{"compound": "Mo1 Nb1 Se4", "space_group": "P6̄m2, hexagonal", "system": "neutral antisite molybdenum on the selenium sublattice (next to 3 Mo), 24 atoms/cell", "method": "rev-vdW-DF2", "N(E) within ~0.4 eV of E_F [states/eV per atom]": 0.505}
{"compound": "rock-salt ScP", "space_group": "Fm3̄m, cubic", "system": "neutral phosphorus vacancy, 32 atoms/cell", "method": "DFT (PBEsol)", "N(E) within ~0.4 eV of E_F [states/eV per atom]": 0.252}